{"compound": "BBiHf2", "space_group": "P6_3/mmc", "system": "interstitial F atom", "method": "DFT (r2SCAN)", "E_bind (single F interstitial) [eV]": 2.61, "volume occupied by a single inserted F atom [Å3]": 11.5, "change in total magnetization of the cell upon insertion of one F atom [μ_B]": 0.00}
{"compound": "CHfNb", "space_group": "Pmn2_1", "system": "(010) face", "method": "DFT (r2SCAN)", "E_vac − E_F [eV]": 3.40}